DFT results

(NO2)CoNF4 [P-1] | r²SCAN+U+rVV10 | largest atomic moment 3.07 μB | magnetisation 0.00 T | lead of parallel spins over the best other order -77 meV per magnetic atom